Within ωB97X-D3(BJ), the product complex of the gas-phase ligand exchange Ta((CH3)3CN)(N(CH3)2)3 + BCl3 → Ta((CH3)3CN)(N(CH3)2)2Cl + BCl2N(CH3)2 (2S+1 = 1) is found to have a d(B–N) for the bond formed by the reaction of 1.58 Å and a B-N MBO (bond formed on reaction) of 0.86.

Within r²SCAN+rVV10, a surface Si atom (bonded to 6 Ni and Si, and to Ti of the adsorbate; 1.4 Å below the adsorbate-free surface's top heavy atom) beside reacted TiI4 (split into I2Ti (on Ni and Si), I (on Si) and I (on Ni)) on clean NiSi(010) surface (indexed in Pnma with b as the shortest axis) (0.89 nm⁻² coverage) (remark: the thin slab distorts; the surface is metastable, as it has a lower form; other products may be lower) is found to have a shortest Si–Ni bond length of 2.31 Å, a Si-Ni bond length (max) of 2.42 Å, a r(Si-Si) of 2.60 Å and a Si(surface)-Ti(adsorbate) bond distance of 2.82 Å.

Sb on Zn's site in MgZn7Se8 (space group F-43m) (an ordered alloy, on the 4b site with 4 Se neighbours at a mean 2.47 Å) was studied in r²SCAN, where its minimum Sb–Se interatomic distance in charge state +2 equals 2.66 Å, its off-center distance of the Sb dopant, charge state +2 equals 0.01 Å, its minimum Sb–Se interatomic distance in charge state 0 equals 2.73 Å, its off-center distance of the Sb dopant, charge state 0 equals 0.80 Å, its minimum Sb–Zn interatomic distance in charge state -1 equals 2.59 Å and its off-center distance of the Sb dopant, charge state -1 equals 0.79 Å.

The reaction SiH2Cl2(g) + NH2* → NH(SiH2Cl)* + HCl(g) (exchange with a surface group; the molecule's Si atom gives one of its own H atoms to the leaving group, and takes the surface's) at a surface Al atom on otherwise H-covered AlN(0001) (H on three top atoms in four, a neighbouring Al bears H, 1.00 nm² cell) was studied in r²SCAN+rVV10 (remark: its k-points omit Γ, so the gap may be too wide; the surface rearranged as it relaxed), where its calculated pre-reaction bandgap of the thin slab with surface states included equals 4.20 eV and its calculated post-reaction bandgap of the thin slab with surface states included and any volatile product desorbed equals 3.95 eV.

Within HSE06 ΔSCF on r²SCAN+rVV10 geometries, a C atom (bonded to 3 H and N; one of 3 alike) of intact adsorbed NMe3 on clean monoclinic HfO2(-111) surface (0.76 nm⁻² coverage) (remark: not checked against measurements) is found to have a core-level C 1s binding-energy shift (relative to C bonded to 3 H and N in gaseous NMe3) of 0.01 eV.

Within collision theory for hard spheres 5 Å across, the gas-phase protolysis Ni(Me-amd)2 + HI → Ni(Me-amd)I + HMe-amd (HMe-amd: N,N'-dimethylacetamidine, Me-amd: N,N'-dimethylacetamidinate) (remark: not checked against measurements; no saddle was found, and the real rate may be far lower; needs a change of spin, so may be far slower) is found to have a decadic logarithm of an upper limit on the high-pressure rate constant k∞ (cm³ molecule⁻¹ s⁻¹) on the triplet potential energy surface at 100 °C of -9.6, a decadic logarithm of an upper limit on the high-pressure rate constant k∞ (cm³ molecule⁻¹ s⁻¹) on the triplet potential energy surface at 200 °C of -9.6, a decadic logarithm of an upper limit on the high-pressure rate constant k∞ (cm³ molecule⁻¹ s⁻¹) on the triplet potential energy surface at 300 °C of -9.5 and a decadic logarithm of an upper limit on the high-pressure rate constant k∞ (cm³ molecule⁻¹ s⁻¹) on the triplet potential energy surface at 400 °C of -9.5.

Within r²SCAN, Pd replacing N in N3Nb4 (space group I4/mmm) (lowest-energy inequivalent site) (remark: not checked against measurements) is found to have an E_sol(Pd) vs. bulk Pd and N2 of 6.84 eV.

Within rev-vdW-DF2, the band of the skeletal bend at N bonded to two C and two Ir (mixed with the skeletal bend at Ir bonded to 9 Ir and N; the 3rd highest in wavenumber of 3 such; one mode per cell) at the reacting site after the step Hf(NMe2)4 → Hf(NMe2)3* + NMe2* on Ir(111) (clean) (computational cell 1.0 nm² in area) (remark: such values missed their lab check in r2SCAN+rVV10; the product may have lower forms) is found to have a harm. freq. of 322 cm-1.

Within HISS, a defect pair of C replacing O and the H interstitial in ordered Hf0.5Zr0.5O2 (space group Pc) (O site, 1 Hf + 2 Zr neighbours at a mean 2.11 Å, net moment 0 μB at charge +1 and 1 μB at charge 0) (remark: a lower electronic state was found; one charge is never the lowest (negative U); the host also self-traps holes; such values missed their lab check) is found to have an Eem for hole capture at q = 0 (vertical, if radiative) of 1.05 eV.

The reaction 1/2 H2(g) → H(surface) on (000-1) face of 4H-SiC with one H on each top C atom, after adsorbing 6.1 H atoms per nm² (periodic surface cell, 0.98 nm² in area) was studied in rev-vdW-DF2//r²SCAN+rVV10 (remark: r2SCAN+rVV10 missed its lab check on metals; a rebuilt layer, which a real surface needn't reach; on the hexagonally stacked one of this polytype's two terraces), where its mean reaction energy between zero coverage and this coverage equals 0.11 eV and its mean differential reaction energy over the coverage step from 4.1 per nm² to this coverage equals -0.39 eV.

An O atom (neighbours Ga at 1.85 Å (which has 4 O), Ga at 1.87 Å (4 O), In at 2.21 Å (5 O); 2.94 Å from the defect) at an O vacancy (charge 0; the missing O was bonded to 2 In and 1 Ga; nearest metals Ga at 1.8 Å, In at 1.8 Å, In at 2.7 Å, Ga at 2.9 Å and Zn at 3.3 Å) in amorphous InGaZnO4 of low density (5.53 g/cm³) (1 eV broadening, energy scale calibrated to ZnO's measured peak) was studied in r²SCAN with half a core hole (remark: not checked against measurements; a learned potential made the glass), where its O K-edge XAS peak cross-section (1st of 4 peaks) equals 1.20 Mb, its O K-edge XAS peak cross-section (peak 2 of 4) equals 0.90 Mb, its peak absorption cross section σ_peak at the oxygen K edge (3rd peak out of 4) equals 0.70 Mb and its σ_peak (O K-edge, peak 4 of 4) equals 0.54 Mb.

Within r²SCAN, iron impurity atoms dissolved in hafnium diboride (space group P6/mmm) (Δμi ≤ 0 and vacancy E_f ≥ 0 as the only bounds on the rich limits, no limits from other compounds) (remark: this method missed its lab check; may not be converged with the cell's size; this route is in doubt) is found to have a Hf-rich equilibrium activation enthalpy of diffusion via V_Hf, with its most stable site as the zero of energy of 10.87 eV and a Q (V_Hf mechanism, equilibrium, B-rich, from the most stable site) of 6.56 eV.